DFT results

Crystal	Space group	System	Theory	Remark	Surface energy γ [J/m²]
tricobalt boride	Pnma, no. 62	(1 0 1) slab	r²SCAN	-	2.61
V2Ru	I4/mmm	(213) surface	r²SCAN	-	3.23
GaSm3S6	Cmc21, no. 36	(1 1 0) slab	r²SCAN	-	0.62
Ag3GdSe3	R-3, no. 148	(2-1-16) slab	r²SCAN	-	0.35
Bi3SnZnLa2	P-4m2, no. 115	(1 1 0) slab	r2SCAN+rVV10	-	0.65
trititanium pentoxide	Cmcm, no. 63	(0 0 1) slab	r²SCAN	-	1.00
Sc2YO4	Cmcm, no. 63	(1 3 0) slab	r2SCAN+rVV10	-	1.37
Cd2PdMg2	I4/mmm, no. 139	(1 0 5) slab	r²SCAN	-	0.81
Ga3VTi4	I4/mmm, no. 139	(0 0 1) slab	r²SCAN	-	2.03
Hf5Tl2N3	R-3m, no. 166	(01-12) slab	r²SCAN	-	1.50
NbGdNaKO5	P4/nmm, no. 129	(0 0 1) slab	r²SCAN	-	0.64
La3Pd4	R-3	(14-50) surface	PBEsol	-	0.99
SnCdTl2S4	I-42m, no. 121	(1 1 0) slab	r2SCAN+rVV10	may be polar	0.74
RhSi15C16	Cm, no. 8	(0 0 1) slab	r²SCAN	-	2.32
ordered Ta0.25Nb0.75	Fm-3m, no. 225	(2 1 0) slab	r²SCAN	-	2.48
Ta3O8	Pmma, no. 51	(2 0 1) slab	r²SCAN	-	0.65